{"compound": "MoPd2Au", "space_group": "R-3m", "method": "r2SCAN meta-GGA", "shortest Mo–Pd bond length [Å]": 2.73, "shortest Au–Au distance [Å]": 2.80}
{"compound": "Ca2Mn2O2SeS", "space_group": "Cm", "method": "r2SCAN meta-GGA", "mean atoms-in-molecules (AIM) basin volume for Ca [Å³]": 13.1, "mean atoms-in-molecules (AIM) basin volume for Mn [Å³]": 13.4, "mean atoms-in-molecules (AIM) basin volume for O [Å³]": 16.1, "mean atoms-in-molecules (AIM) basin volume for Se [Å³]": 34.1, "mean atoms-in-molecules (AIM) basin volume for S [Å³]": 31.1}
{"compound": "Pd2Pt3Cu4", "space_group": "C2/m", "method": "r2SCAN meta-GGA", "interband ε_2 at 3 eV": 11, "interband ε_2 at 5 eV": 5.0}
{"compound": "Ta4GaP", "space_group": "P4/mcc", "method": "r2SCAN meta-GGA", "reflectance at 450 nm [%]": 52, "reflectance at 550 nm [%]": 54, "reflectance at 633 nm [%]": 56, "reflectance at 650 nm [%]": 56}
{"compound": "Ba2HfTe2S2", "space_group": "I4/mmm", "method": "r2SCAN+rVV10", "effective mass of electrons in the (001) plane [mₑ]": 0.20}
{"compound": "Ga3AlN4", "space_group": "Pm", "method": "HSE06 hybrid DFT", "calculated E_gap [eV]": 3.72, "lab value": "Al0.25Ga0.75N (alloy): optical gap 4.2 eV (film, nanostructure, 10 K, approximate absorption edge, waveguide layer in GaN quantum dot heterostructure, photoluminescence excitation)"}
{"compound": "Ra2AcAg5S6", "space_group": "C2/m", "method": "r2SCAN+rVV10", "electric field gradient (EFG) V_zz at radium nuclei [×10²¹ V/m²]": 5.17, "quadrupole asymmetry parameter for radium": 0.88, "electric field gradient (EFG) V_zz at actinium nuclei [×10²¹ V/m²]": -8.50, "quadrupole asymmetry parameter for actinium": 0.38}
{"compound": "CaY4Mg5", "space_group": "P4/mmm", "method": "r2SCAN meta-GGA", "avg. Bader charge (Ca) [e]": 1.21, "avg. Bader charge (Y) [e]": 0.98, "avg. Bader charge (Mg) [e]": -1.03}
{"compound": "Sc3In3TiS8", "space_group": "R-3m", "method": "r2SCAN meta-GGA", "atomic volume [Å³ per atom]": 23.1}
{"compound": "NiP2O7", "space_group": "P-1", "method": "r2SCAN+U", "magnetization [T]": 0.36}
{"compound": "Ba2(O2)F6", "space_group": "P-1", "method": "r2SCAN shifted to the HSE06 gap", "n(0)": 1.82, "optical permittivity ε_opt": 3.31, "refractive index at 589 nm": 2.37, "birefringence Δn at long wavelengths": 0.780, "birefringence at 589 nm": 1.910, "photon energy hν at the 1 per micron onset of direct absorption [eV]": 2.31}
{"compound": "CsSnMoF6", "space_group": "Imma", "method": "r2SCAN+U", "Néel transition temperature [K]": 2.1, "magnetic ordering temperature in the mean-field approximation [K]": 2.9, "paramagnetic Curie temperature θ_p [K]": -2.5, "total magnon bandwidth W_mag [meV]": 0.52, "max. magnon speed [km/s]": 0.30, "minimum spin-wave velocity [km/s]": 0.22}
{"compound": "BaCu2ZrS4", "space_group": "I222", "method": "r2SCAN meta-GGA", "barium 5p occupation number per atom": 6.0, "centre of gravity of the occupied Ba 5p states with respect to the top of the valence band [eV]": -13.27, "copper 3d occupation number per atom": 9.7, "centre of gravity of the occupied Cu 3d states with respect to the top of the valence band [eV]": -2.16, "zirconium 4d occupation number per atom": 2.7, "sulfur 3p occupation number per atom": 4.9}
{"compound": "C4H6MnO6", "space_group": "P212121", "method": "r2SCAN+U+rVV10", "first-order pressure coefficient of the electronic gap [meV/GPa]": -95.0, "calculated dE_g/d ln V [eV]": 2.93, "calculated direct band gap deformation potential ∂E_g,dir/∂ln V [eV]": 3.02, "fractional change in magnetic moment per fractional change in volume": 0.02, "bulk modulus B [GPa]": 30.8}
{"compound": "CrPoO2", "space_group": "R-3m", "method": "r2SCAN+U", "Cr spin moment magnitude (with SOC) [μ_B]": 2.58, "total spin magnetization with SOC [μB per formula unit]": 3.05}
{"compound": "CaIn2TiO6", "space_group": "R3", "method": "r2SCAN meta-GGA", "shear modulus μ [GPa]": 63.7, "elastic modulus [GPa]": 169, "Poisson's ratio ν": 0.33, "mass per unit volume [g/cc]": 5.52, "bulk modulus B [GPa]": 162, "universal elastic anisotropy (A_U)": 0.34}